DFT results

## 3C-GaP, interstitial Ga, charge 0, spin 1/2, about Cs symmetry, nucleus: P with 4 Ga at 2.33 to 2.36 Å, 5.16 Å from the atom with the most spin
r2SCAN on HSE06 geometries results
remark: this charge is never the stable one; the state is in doubt
atomic spin population (Voronoi partitioning): 0.014 electrons

## H/Si0.5Ge0.5(100)-(2×1) (1 H per dimer atom) + HCl (4.9 nm⁻²), recoil ejection of Cl from the surface, 1.22 nm² slab at 0 K, outermost Cl with 1 bond to substrate Si, launched at 4.294 eV along the outward normal, single run
r2SCAN molecular dynamics results
restoring force on Cl at 10.64 fs: 2.02 eV/Å
restoring force on Cl at 23.37 fs: 2.51 eV/Å
restoring force on Cl at 38.77 fs: 2.66 eV/Å
restoring force on Cl at 80.57 fs: -1.61 eV/Å
restoring force on Cl at 131.17 fs: 1.22 eV/Å

## CH2OH* → CH2* + OH* on W(110)
rev-vdW-DF2 results
remark: not checked against measurements
reaction energy with each species adsorbed separately: -1.67 eV

## AlH(N(CH3)3) adsorbed at the Al-terminated (100) face of RuAl
rev-vdW-DF2 results
remark: this method missed its lab check
energy of formation from Al(s), CH4(g), NH3(g) and H2(g): 2.20 eV

## an isolated pair of neutral Ca and Te atoms, lowest electronic state found, the interaction energy over the bare nuclei's repulsion
scalar-relativistic r2SCAN results
remark: not checked against measurements
ratio of the interatomic potential to the unscreened nuclear Coulomb repulsion at 1.2 Å: 0.00671
ratio of the interatomic potential to the unscreened nuclear Coulomb repulsion at 1.3 Å: 0.00495
ratio of the interatomic potential to the unscreened nuclear Coulomb repulsion at 1.4 Å: 0.00367
ratio of the interatomic potential to the unscreened nuclear Coulomb repulsion at 1.5 Å: 0.00270
ratio of the interatomic potential to the unscreened nuclear Coulomb repulsion at 1.6 Å: 0.00197
ratio of the interatomic potential to the unscreened nuclear Coulomb repulsion at 1.8 Å: 0.000911

## Si–N bond cleavage by H2O, aided by H2PO4⁻(aq), in the Si(OH)3-N(SiH3)2 cluster model of silicon nitride, 3 additional explicit H₂O, etchant at 1 mol L⁻¹, associative reaction path
PBE0-D3(BJ)/SMD//B3LYP-D4 results
remark: this method missed its lab check; ωB97M-V's Si-N barriers are far below those from measured etch rates
overall free-energy barrier ΔG‡ (25 °C, largest climb from the reactants or any earlier minimum): 82.5 kJ/mol
per-bond log10 TST rate (rate in s⁻¹) for 1 M etchant at T = 25 °C: -1.7

## Si (space group Fd-3m), interstitial Al at the 30° Shockley partial, Burgers vector 1/6⟨112⟩, line along ⟨110⟩, glide plane (111), core structure: glide set, with its core atoms paired along the line, one defect per 15.4 Å of line
HSE06 on r2SCAN geometries results
remark: not checked against measurements
thermodynamically stable defect charge state at the core, midgap Fermi level: 1 e
ground-state charge of the defect in bulk material away from the dislocation, EF at the middle of the band gap: 1 e
ε(+1/0) − E_VBM,bulk at the core: 0.92 eV
ε(+2/+1) − E_VBM in the bulk: 0.22 eV

## amorphous InGaZnO4 of low density (5.53 g/cm³), In atom (bonded to 6 O at 2.08 to 2.50 Å), defect-free, quenched sample 6
r2SCAN results
remark: such values missed their lab check, which had only other elements; a learned potential made the glass
nuclear quadrupole interaction constant C_Q(¹¹⁵In): 135 MHz
quadrupolar asymmetry: 0.78

## reaction Rh(hfac)(CO)2(g) + 9/2 HCHO(g) → Rh(s) + 3/2 C2H2(g) + 17/2 CO(g) + 1/2 H2(g) + 6 HF(g), hfac: hexafluoroacetylacetonate
ωB97M-V with measured sublimation enthalpies results
remark: this method missed its lab check
ΔH_298K for the reaction: 1.63 eV

## cubic Co (space group Fm-3m), freestanding (110) thin film (t = 0.49 nm), 4-atomic-layer film with current flowing along [1-10] at 300 K
PBEsol results
remark: not checked against measurements
width-normalized ballistic conductance: 9.23 G₀/nm
ballistic conductance per unit area: 1.46 ×10¹⁵ S/m²
ballistic G/A as a fraction of the bulk value: 0.878
ratio of electrical conductivity to that of the bulk for a common constant relaxation time: 0.853
ratio of majority-spin to total ballistic conductance: 42 %

## antipolar orthorhombic (Pbca) ZrO2, clamped to the polar phase's (001) plane at -3% biaxial strain, in its own lowest orientation
PBEsol results
remark: not checked against measurements
energy relative to the polar orthorhombic Pca2_1 film: -83.9 meV per formula unit

## an O vacancy holding one H in amorphous In-Sn-Zn oxide (In:Sn:Zn = 3:1:2), charge 0, with H bonded to In at 1.85 Å, Sn at 1.94 Å, and 2.50 Å from the nearest O
r2SCAN results
remark: a learned potential made the glass
QTAIM charge of H: -0.37 e